DFT results

At the r²SCAN shifted to the HSE06 gap level, BaCuO2(O2) (P-1) shows a refractive index in the long-wavelength limit of 2.14, a high-frequency dielectric constant ε_∞ of 4.60, a refractive index at 589 nm of 2.34, a Δn(λ → ∞) of 0.609, a Δn at 589 nm of 0.787 and a lowest photon energy with direct absorption coefficient α_dir ≥ 1 μm⁻¹ of 2.70 eV. At the r²SCAN shifted to the HSE06 gap level, Zn2SnSiN4 (Pmn21, No. 31) shows a refractive index in the long-wavelength limit of 2.26, a high-frequency dielectric constant ε_∞ of 5.10, a refractive index at 589 nm of 2.35, a Δn(λ → ∞) of 0.043, a Δn at 589 nm of 0.052 and a lowest photon energy with direct absorption coefficient α_dir ≥ 1 μm⁻¹ of 2.72 eV. At the r²SCAN shifted to the HSE06 gap level, Zn2SiO5 (Imm2) shows a refractive index in the long-wavelength limit of 1.62, a high-frequency dielectric constant ε_∞ of 2.61, a refractive index at 589 nm of 1.63, a Δn(λ → ∞) of 0.074, a Δn at 589 nm of 0.077 and an Abbe coefficient of 51. At the r²SCAN+rVV10 shifted to the HSE06 gap level, FrYbCl3 (Pm-3m, No. 221) shows a refractive index in the long-wavelength limit of 1.74, a high-frequency dielectric constant ε_∞ of 3.04, a refractive index at 589 nm of 1.79, an Abbe coefficient of 19, a lowest photon energy with direct absorption coefficient α_dir ≥ 1 μm⁻¹ of 3.36 eV and a computed blueshift of the absorption onset from the bandgap of 0.46 eV. According to r²SCAN+rVV10 shifted to the HSE06 gap, K2MnP2S6 (P21/c, No. 14) has a refractive index in the long-wavelength limit of 2.10, a high-frequency dielectric constant ε_∞ of 4.39, a refractive index at 589 nm of 2.17, a Δn(λ → ∞) of 0.206, a Δn at 589 nm of 0.232 and an Abbe coefficient of 22. According to r²SCAN+rVV10 shifted to the HSE06 gap, Sn2TeS6 (P-31m, No. 162) has a refractive index in the long-wavelength limit of 3.15, a high-frequency dielectric constant ε_∞ of 9.95, a refractive index at 589 nm of 4.35, a Δn(λ → ∞) of 0.352, a Δn at 589 nm of 1.226 and a lowest photon energy with direct absorption coefficient α_dir ≥ 1 μm⁻¹ of 2.03 eV. According to r²SCAN shifted to the HSE06 gap, LiCmTi2O6 (Pmc21) has a refractive index in the long-wavelength limit of 2.19, a high-frequency dielectric constant ε_∞ of 4.78, a refractive index at 589 nm of 2.25, a Δn(λ → ∞) of 0.079, a Δn at 589 nm of 0.086 and an Abbe coefficient of 27. At the r²SCAN+rVV10 shifted to the HSE06 gap level, Ba2ThPuS6 (P21/c, No. 14) shows a refractive index in the long-wavelength limit of 2.39, a high-frequency dielectric constant ε_∞ of 5.72, a refractive index at 589 nm of 2.70, a Δn(λ → ∞) of 0.052, a Δn at 589 nm of 0.143 and a lowest photon energy with direct absorption coefficient α_dir ≥ 1 μm⁻¹ of 2.12 eV. At the r²SCAN+rVV10 shifted to the HSE06 gap level, orthorhombic CuGeO3 (Pmma, No. 51) shows a refractive index in the long-wavelength limit of 1.89, a high-frequency dielectric constant ε_∞ of 3.58, a refractive index at 589 nm of 1.94, a Δn(λ → ∞) of 0.156, a Δn at 589 nm of 0.182 and an Abbe coefficient of 24. In experiments on it, the electronic permittivity is 3 (along y, axis labelled y in source). At the r²SCAN+rVV10 shifted to the HSE06 gap level, Tb6NiBr10 (P-1, No. 2) shows a refractive index in the long-wavelength limit of 2.68, a high-frequency dielectric constant ε_∞ of 7.19, a refractive index at 589 nm of 1.74, a Δn(λ → ∞) of 0.164, a Δn at 589 nm of 0.246 and a lowest photon energy with direct absorption coefficient α_dir ≥ 1 μm⁻¹ of 0.90 eV. At the r²SCAN+rVV10 shifted to the HSE06 gap level, GeO (I4/m, No. 87) shows a refractive index in the long-wavelength limit of 2.27, a high-frequency dielectric constant ε_∞ of 5.14, a refractive index at 589 nm of 2.45, a Δn(λ → ∞) of 0.200, a Δn at 589 nm of 0.222 and a lowest photon energy with direct absorption coefficient α_dir ≥ 1 μm⁻¹ of 2.52 eV. As measured, GeO (amorphous) has a refractive index of 1.78. At the r²SCAN+rVV10 shifted to the HSE06 gap level, BaAgAuSiTe4 (C2, No. 5) shows a refractive index in the long-wavelength limit of 3.24, a high-frequency dielectric constant ε_∞ of 10.5, a refractive index at 589 nm of 3.62, a Δn(λ → ∞) of 0.285, a Δn at 589 nm of 0.475 and a lowest photon energy with direct absorption coefficient α_dir ≥ 1 μm⁻¹ of 0.43 eV.